We ran PBE on ordered Ge0.5Si0.5C (P-4m2, no. 115) (-2.25% biaxial strain in the (001) plane, other dimensions held) and found that its direction-averaged hole mass m_h (harmonic mean) is 0.418 m₀, its ΔE vs. the undeformed cell is 17.38 meV per atom and its average of the two in-plane principal stresses (tension taken as positive) is -11.43 GPa.
When ordered Rb0.5Li0.5TaO3 (Fm-3m, no. 225) (at 2.5 GPa) is calculated with PBEsol, the Hill-averaged Poisson ratio is 0.257, the v_L (polycrystal) is 7.238 km s⁻¹, the v_t (polycrystal) is 4.139 km s⁻¹ and the Debye temperature from elastic constants is 590.3 K.
When NaTaO3 (Pnma) is calculated with r²SCAN, the effective mass of electrons is 1.43 m₀.
We ran PBEsol on a 2D sheet of S4SnV and found that its net magnetization is 0.11 Bohr magnetons per atom.
We ran PBEsol on ordered GaP0.5As0.5 (Pmn2_1, no. 31) (+1% biaxial strain in the (001) plane) and found that its effective mass of electrons is 0.06 m₀.
When ordered CdS0.25Se0.25Te0.5 (Pm, no. 6) (-1.5% biaxial strain in the (001) plane) is calculated with Stillinger-Weber (force field), the average volume per atom is 29.4 Å³/atom.
When Ti2TaMoAl12 (P4/mmm) (+4.5% shear strain between [110] and [001]) is calculated with PBEsol, the DOS within ~0.4 eV of E_F is 0.351 states/eV per atom, the ΔE vs. the undeformed cell is 10.34 meV per atom and the shear stress is 4.764 GPa.
When I3N3Ni2Sc2 (P-6m2, no. 187) is calculated with HSEsol, the net magnetization is 0.15 Bohr magnetons per atom.
We ran PBEsol on Y2InGaO6 (P-6m2) (at 12 GPa) and found that its calculated energy band gap is 2.69 eV.
When CNNbW (Pmma, no. 51) (-3% biaxial strain in the (001) plane) is calculated with r²SCAN, the a-axis length is 5.381 Å, the cell length b is 2.872 Å, the lattice parameter c is 5.221 Å, the density ρ is 12.46 g/cc, the mean distance to the closest neighbouring atom is 2.151 Å and the minimum first-shell coordination distance d_min of W is 2.140 Å.
We ran MACE-MPA-0 (machine-learned potential) on rubidium hexafluoroarsenate (RbAsF6) (R-3, no. 148) (-2.4% uniaxial strain along [0001]) and found that its average volume per atom is 17.9 Å³/atom.
We ran TPSS on magnesium tungstate (MgWO4) (I4_1/amd, no. 141) and found that its effective mass of electrons is 1.65 m₀.